First-principles data

1. baddeleyite (ZrO2), Ta-vacancy pair (Ta_Zr–V_O), charge -3, on the O site with 3 Zr at 2.05 to 2.16 Å, atom: O with 3 Zr at 2.07 to 2.29 Å and 1 Ta at 2.15 Å, 2.1 Å from the defect: DFT-r2SCAN ground-state Bader charge of O -1.36 e, Bader charge difference Δq of O (defective minus pristine crystal) 0.00 e
2. monoclinic HfO2 (P21/c), Al-Ta pair (Al_Hf–Ta_Hf), charge state 0: DFT-r2SCAN Bader charge on a single O atom at 3.1 Å from the defect centre, the lower of 2 distinct values there -1.38 e, q_Bader(O) for one atom 3.1 Å from the defect center (higher of 2 distinct values at this distance) -1.27 e, Bader atomic charge at a single Hf site (distance to defect centre: 3.1 Å) 2.66 e, Bader atomic charge at a single O site (distance to defect centre: 3.2 Å) -1.32 e, Bader atomic charge at a single O site (distance to defect centre: 3.7 Å) -1.40 e, Bader atomic charge at a single O site (distance to defect centre: 3.8 Å) -1.33 e
3. bare β-Ga2O3(010), surface O atom (bonded to Ga, and to Zr of the adsorbate; 1.1 Å above the adsorbate-free surface's top heavy atom) beside reacted ZrCl4 (split into Cl3Zr (on Ga and O) and Cl (on Ga)), coverage 0.73 per nm²: r2SCAN on r2SCAN+rVV10 geometries (remark: the surface is metastable, as it has a lower form; other products may be lower) ground-state Bader charge of O -1.17 e, Bader charge on O in the core-hole state, including the charge of the hole -0.72 e
4. clean (0001) surface of hexagonal La2O3, O atom (bonded to Mo, and to La of the surface; one of 2 alike) of intact adsorbed MoO2Cl2, coverage = 0.83/nm2: r2SCAN on r2SCAN+rVV10 geometries ground-state Bader charge of O -0.90 e
5. hydroxylated α-Al2O3(0001) surface with 5.1 terminal and 5.1 bridging OH groups per nm², surface O atom (bonded to 3 Al; 2.5 Å below the adsorbate-free surface's top heavy atom) beside intact adsorbed HfCl4, coverage = 0.73/nm2: r2SCAN on r2SCAN+rVV10 geometries (remark: a bond of the surface opens) ground-state Bader charge of O -1.65 e, Bader charge on O in the core-hole state, including the charge of the hole -0.93 e